DFT results

We ran HISS on a peroxo species hosting self-trapped holes (charge state +2) in amorphous InGaZnO₄ from a 3 K/ps quench (Fermi level at the conduction band minimum, against the perfect film) (remark: a learned potential made the glass; not checked against measurements, and a related check on crystals missed) and found that its standard deviation over sites at the top of the valence band of the formation energy (charge +2) is 0.36 eV.

When Al(EtCp)Cl2 adsorbed on Al/Ni-terminated NiAl(110) is calculated with detailed balance with unit sticking on r2SCAN+rVV10//rev-vdW-DF2 (remark: the same calculation in rev-vdW-DF2 missed its lab check on binding energies), the log10 of the thermal desorption rate constant k_des in s⁻¹ at 200 °C is -0.7, the log10 of the thermal desorption rate constant k_des in s⁻¹ at 300 °C is 2.4 and the log10 of the thermal desorption rate constant k_des in s⁻¹ at 400 °C is 4.6.

We ran CCSD(T)//ωB97X-D3(BJ) on the gas-phase ion-pair formation e⁻ + PtBr2 → PtBr⁺ + Br⁻ + e⁻ (remark: not checked against measurements) and found that its thermodynamic energy threshold E_thr at 0 K is 9.14 eV.

We ran LAK on r2SCAN geometries on a Ga atom (neighbours O at 1.86, 1.88, 2.04 and 2.16 Å; H at 1.64 Å; nearest metal Ga at 3.08 Å; 1.64 Å from the defect) at an O vacancy holding two H (charge +2; as one H on metal and a hydroxyl; the missing O was bonded to 3 Ga; nearest metals Ga at 1.8 Å, Ga at 1.8 Å, Ga at 2.6 Å, Ga at 3.1 Å and Ga at 3.5 Å) in amorphous Ga₂O₃ (remark: such values missed their lab check; a learned potential made the glass) and found that its ⁷¹Ga quadrupole coupling C_Q (eQV_zz/h) is 14.9 MHz and its asymmetry parameter η of the electric field gradient tensor is 0.80.

We ran optB88-vdW//rev-vdW-DF2 on the surface reaction CH₃C(C)C(CH₃)CO_ads → CH₂C(C)C(CH₃)CO_ads + H_ads on single-crystal Ru(101̄5) (remark: not checked against measurements) and found that its surface reaction energy ΔE, each adsorbate in its own cell is -0.50 eV.

We ran PBE0-D3(BJ)//ωB97X-D3(BJ) on the gas-phase ion-pair formation e⁻ + CoEt(CO)3 → Co(CO)3⁻ + C2H5⁺ + e⁻ (remark: not checked against measurements; the double hybrid and the other functionals disagree) and found that its thermodynamic energy threshold E_thr at 0 K is 8.28 eV.

We ran rev-vdW-DF2 on r2SCAN+rVV10 geometries on the reaction Zr-O + H2 → Zr-H + H-O of one molecule with one Zr-O bond in a-ZrO₂ (at one 2.16 Å bond picked for a low product, with the attacked Zr bonded to 6 O, and the leaving O to 3 Zr at angles of 101° and 102° to the bond) (remark: barely checked against measurements; a learned potential made the glass; other bonds change too; probably about 0.2 eV too low, to judge by coupled cluster on molecules; the search is unsure in glasses with a metal; the attacked bond doesn't fully break) and found that its activation energy relative to the molecule's lowest-energy state next to the bond is 0.15 eV.

We ran LAK + Landauer transport on the bcc Mo(110) / CsCl-type RuAl(110) junction (listed from the bottom up, matched at 11:6 surface cells, strained by up to 0.6%, each crystal's close-packed rows turned from the last one's by 9°) (remark: the same calculation in r2SCAN missed its lab check on sharp joins of pure metals; an idealized interface) and found that its areal resistance is 1.23 fΩ m², its mean electron reflection probability for incidence from the lower Mo is 56.5 %, its mean interface reflection probability for electrons from the upper RuAl is 64.0 % and its Landauer conductance divided by cross-sectional area is 0.4882 ×10¹⁵ S/m².

When the reaction Hf(N(CH3)2)2(NH2)* → Hf(N(CH3)2)2(NH)* + H* on Hf/N-terminated HfN(100) is calculated with r2SCAN+rVV10//rev-vdW-DF2 (remark: this method puts whole depositions too far uphill; the program warned about an electronic state), the surface reaction energy ΔE, each adsorbate in its own cell is -0.82 eV.

When the gas-phase reaction Al(N(CH3)2)2(MeCp) → Al(cyclo[C(CH2)CHCHCHCH])(N(CH3)2) + HN(CH3)2 is calculated with transition-state theory on ωB97M-V//PBE0-D3(BJ) with Lindemann falloff (remark: this method missed its lab check on main-group rates; the saddle lies below the separated products), the upper-limit log10 k (k in s⁻¹) at 300 °C with 100 Pa of N₂ as bath gas is -2.3.

We ran HSE06-D3(BJ)//r2SCAN+rVV10 on the reaction SiH2Cl* → SiH2* + Cl* (decomposition of an adsorbed fragment; the group's Cl moves to a surface Si atom that is three or more bonds from its site, and its Si atom bonds to a surface Si atom that is two bonds from its site) at the two atoms of one dimer (Si-SiH2Cl and Si-Cl) on otherwise clean Si(001)-2×1, with one P atom just under the site (2.36 nm² cell) (remark: r2SCAN+rVV10 missed its lab check on barriers; a state with two lone dangling bonds may have a lower, spin-polarized form; its electronic state is in doubt) and found that its reverse barrier is 1.20 eV.

We ran r2SCAN+rVV10//rev-vdW-DF2 on TiP in P6₃/mmc (remark: not checked against measurements) and found that its formation energy from the elements (from solid Ti and black phosphorus) is -1.3 eV atom⁻¹.